Calculated properties

bare buckled-dimer Si(100)-p(2×2) + F (10.2 nm⁻²), recoil ejection of F from the surface, fluorine at the very top of the slab, attached through 1 F–Si bond, recoiling perpendicularly outward, 0 K, 1.18 nm² cell by HSE06 on r2SCAN geometries (remark: the same calculation in r2SCAN missed its lab check on differences between elements' cohesive energies) -> neutral F removal energy at frozen geometry 5.59 eV
amorphous HfO2 with 6.7 OH per nm², then modified (OH replaced by Cl: 0.8 per nm²), recoil ejection of Cl from the surface, kick along the outward normal to the Cl atom, which has 1 Cl-Hf bond to the surface and is outermost, 1.19 nm² cell at 0 K by RPBE on r2SCAN geometries (remark: not checked against measurements; a learned potential made the glass) -> neutral Cl removal energy at frozen geometry 5.34 eV
Si$_{0.5}$Ge$_{0.5}$(100)-(2×1):H surface (initially one H per dimer atom) with HF added at a coverage of 3.3 nm⁻², recoil ejection of SiF3 from the surface, T = 0 K, supercell area 1.22 nm², outward normal recoil of the whole SiF$_3$ species, with its Si atom 1.40 Å deeper than the topmost atom and 1 Si–Ge bond to the surface by HSE06 on r2SCAN geometries (remark: not checked against measurements) -> energy to remove a neutral SiF$_3$ fragment to infinity without any relaxation 2.98 eV
Cu(100), with half a layer of Cl in fourfold hollows (c(2×2)), recoil ejection of Cl from the surface, outermost Cl atom with 4 Cl-Cu bonds to the surface, recoil along the outward surface normal, 1.01 nm² cell, 0 K by PBEsol on r2SCAN geometries (remark: the same calculation in r2SCAN missed its lab check on differences between elements' cohesive energies) -> neutral Cl removal energy at frozen geometry 3.66 eV
α-cristobalite SiO2(101) with 4.9 OCH3 per nm², recoil ejection of H from the surface, hydrogen at the very top of the slab, attached through 1 H–C bond, recoiling perpendicularly outward, 0 K, 1.63 nm² cell by PBEsol on r2SCAN geometries (remark: not checked against measurements) -> neutral H removal energy at frozen geometry 4.87 eV